First-principles data

Compound & System & Functional & Si–F Wiberg index for the newly created bond \\
\hline
second intermediate in the aqueous cleavage of the Si-N bond of Si(NH2)3-N(SiH3)2 (a cluster model of silicon nitride) by HF2⁻ with NH4⁺ & 3 further explicit waters, etchant at 1 mol/L, its parts already together, associative path; at this point: adduct & ωB97M-V/SMD//B3LYP-D4 & 0.57 \\